First-principles data

r²SCAN gives Ba2Ag3In4Sn (P-4m2) a mean atoms-in-molecules (AIM) charge on Ba of 1.27 e, a mean atoms-in-molecules (AIM) charge on Ag of -0.62 e, a mean atoms-in-molecules (AIM) charge on In of -0.07 e and a mean atoms-in-molecules (AIM) charge on Sn of -0.38 e.